First-principles data

With SCAN, we obtain for Au on the W site (Au_W) in 2H-WS2 (1/8 substitution) a maximum local spin moment of 0.512 μB.

Calculations on monoclinic LiGaS2 (lithium gallium sulfide) (space group Cm, no. 8) with PBEsol yield a density of 3.277 g/cm3, a mean NN distance of 2.416 Å and an average bond length from Ga to its 6 closest atoms of 2.472 Å. When LiGaS2 (Pna21) is measured, the density is 2.94 g/cm³ (calculated X-ray density).

With PBEsol+DMFT, we obtain for triclinic Ti2HgCl4 (titanium mercury chloride) (space group P-1, no. 2) a largest screened d-shell local moment in the paramagnetic phase of 0.199 μB and a largest instantaneous d-shell magnetic moment of 1.571 μB.

With HISS, we obtain for As on the O site (As_O) in cubic perovskite TiSrO3 (1/24 substitution) a net magnetic moment of the simulation cell (spin only) of 1 μB and a maximum local spin moment of 0.402 μB.

Calculations on Al on the Ni site (Al_Ni) (site 5 of 5) in trigonal intermetallic Co3Ni5Cu2 (space group P3m1, no. 156) (dopant: Al, 6.67%) with r2SCAN yield an electronic DOS in a window of about ±0.4 eV centered on the Fermi energy of 0.884 states/eV per atom, a spin polarization P close to the Fermi level of -64.49 %, a net magnetic moment of the simulation cell (spin only) of 26.26 μB and a maximum local spin moment of 2.023 μB.

Calculations on neutral O at an interstitial site (O_i) in orthorhombic intermetallic TaAl2 (space group Pnma, no. 62) (periodic cell with 24 atoms) with r2SCAN yield an electronic DOS in a window of about ±0.4 eV centered on the Fermi energy of 0.356 states/eV per atom.

With GFN1-xTB (tight binding), we obtain for SnGeSi4N8 (space group Pm) a conduction-band effective mass of 0.99 m_0.

With HISS, we obtain for the (11-20) surface plane of rhombohedral V2Ru3Ge2 (vanadium ruthenium germanide) (space group R3m, no. 160) (film 10.4 angstroms in thickness) (remark: doubtful) an E_vac − E_CBM of 4.30 eV.

Calculations on Ir on the Co site (Ir_Co) in hexagonal AuCoS2 (gold cobalt sulfide) (space group P63/mmc, no. 194) (1/8 substitution) with PBEsol yield a substitution energy of 0.49 eV.

With HSE06, we obtain for Ti substituting for Sb in Ag5SbS4 (space group Cmc21) (1 in 4) a lattice parameter along the a axis of 7.707 Å, a b-axis lattice constant of 12.64 Å, a c-axis lattice parameter of 9.070 Å, an average of the 3 shortest interatomic distances from the doping site of 2.273 Å and an atomic volume change ΔΩ/Ω0 of 0.769 %.

Calculations on tetragonal TbIrSi3 (terbium iridium silicide) (space group I4mm, no. 107) with r2SCAN yield an electronic DOS in a window of about ±0.4 eV centered on the Fermi energy of 0.628 states/eV per atom, a spin polarization P close to the Fermi level of -57.59 % and a maximum local spin moment of 5.949 μB.

With HSE06, we obtain for Al substituting for Ni in Zr2Ni2Ag (space group P4/mbm) (1 in 12) (remark: doubtful: it includes the strain energy of another functional's geometry) a substitution energy of 0.37 eV.

With PBEsol, we obtain for the (010) surface plane of orthorhombic NaO3 (sodium oxide) (space group Imm2, no. 44) (film 13.5 angstroms in thickness) a workfunction of 5.38 eV.

With HSE06, we obtain for a (110)-oriented tetragonal intermetallic HfAg4Zn5 surface (space group P4/mmm, no. 123) (film 4.3 angstroms in thickness) (remark: doubtful: it includes the strain energy of another functional's geometry) a γ_surf of 0.99 J/m².

Calculations on trigonal LuLiSTe (space group P3m1, no. 156) with PBEsol yield a B0 of 43 GPa.

With r2SCAN+D3(BJ), we obtain for a (010)-oriented monoclinic SnSr2O2S2 surface (space group C2/m, no. 12) (film 3.8 angstroms in thickness) an E_vac − E_CBM of 3.11 eV.